Calculated properties

[vdW-DF-cx] B-Ta2O5: hole conductivity effective mass (directional harmonic mean) = 4.325 m0
[WC] GaInSc2Cd2O8 (C2/m), -3% biaxial strain in the (010) plane (remark: doubtful): hole conductivity effective mass (directional harmonic mean) = 1.384 m0